Within DFT (PBEsol), RbAgSc2S4 (space group P-6m2) is found to have an electron effective mass of 0.86 mₑ.